Simulation summary

SrZnB2O5 [C2]
functional: r2SCAN meta-GGA
remark: signs depend on the cell's orientation
d34 coefficient: 19.2 pC/N
d36 coefficient: -11.3 pC/N

InGaS3 [Cmc21], holes
functional: r2SCAN with spin–orbit coupling
Seebeck coefficient at 900 K and a carrier concentration of 1e+18 cm⁻³: 797 μV/K
Seebeck coefficient at 900 K and a carrier concentration of 1e+19 cm⁻³: 599 μV/K
Seebeck coefficient at 900 K and a carrier concentration of 1e+20 cm⁻³: 401 μV/K
Seebeck coefficient at 900 K and a carrier concentration of 1e+21 cm⁻³: 210 μV/K